Computed values

GaInPSb [R3m, No. 160] / GGA-PBEsol / a: 4.229 Å / c-axis length: 41.81 Å